First-principles data

At the DFT (PBEsol) level, scandium bromide (space group R-3c, rhombohedral) shows a net magnetic moment μ of 0.0 μB/atom. According to r2SCAN+rVV10, Hf2Pb3S7 (space group Cmc21, orthorhombic) has a volume per atom of 24 Å³ per atom. At the r2SCAN+rVV10 level, a GaInS2(011) slab (space group P2/m, monoclinic) shows a surface energy of 0.7 J m-2. At the Boltzmann equation in r2SCAN level, chalcopyrite BeSiN2 (space group I-42d) (temperature: 300, grain: 20) shows an average lattice thermal conductivity at 300 K from the Boltzmann transport equation with r2SCAN of 179.39 W m⁻¹ K⁻¹, a minimum principal component of κ_ph(300 K) from the BTE at the r²SCAN level of 166.61 W m⁻¹ K⁻¹, a ratio of largest to smallest principal lattice thermal conductivity at 300 K from the phonon Boltzmann equation at the r²SCAN level of 1.23, an average phonon broadening relative to mode frequency at 300 K from the BTE with the r2SCAN functional of 0.14 %, a coherence fraction κ_C/(κ_P + κ_C) at 300 K from r2SCAN BTE calculations of 0.35 % and a direction-averaged κ_L (r2SCAN, 300 K, 20 nm grains) of 26.5 W m⁻¹ K⁻¹. At the anisotropic Eliashberg theory in r2SCAN level, vanadium disilicide (space group F222, orthorhombic) (spin-orbit: if heavy) shows a superconducting transition temperature from anisotropic Eliashberg theory in r2SCAN, including any correction for spin-orbit coupling of 0.2 K. At the r2SCAN+rVV10 level, an AuCuAs2Te2(111) slab (space group Cc, monoclinic) shows a surface energy of 0.5 J m-2. At the r2SCAN+rVV10 level, PbSb2Te4 (space group R-3m, rhombohedral) shows a B_0 of 33 GPa. According to r2SCAN+U, CmVO4 (space group I41/a, tetragonal) has a thermal-conductivity-weighted median phonon mean free path Λ_50 at 300 K (Boltzmann transport, r2SCAN with Hubbard U) of 48.2 nm and a Γ_4ph/Γ_total of heat-carrying phonons at 300 K (r2SCAN+U, BTE) of 3.7 %. According to DFT (r2SCAN), Y2Au3Al5 (space group Ibam) has a ΔH_f of -0.7 eV/atom. At the DFT (r2SCAN) level, Zr2ScB4C (space group P63/mmc, hexagonal) shows a ρ(300 K) of 13 μΩ·cm. At the DFT (r2SCAN) level, ThCoBi (space group F-43m) shows a density of 11.56 g/cm^3, an E_hull (compound itself excluded from the hull) of 61 meV atom⁻¹ and an E_coh of 4.76 eV/atom. At the an optimally tuned hybrid (PBE-based, with a spin-orbit correction) level, ScCu2YO4 (space group R-3m, rhombohedral) shows a calculated E_g,dir − E_g,fund (OT hybrid functional) of 0.07 eV.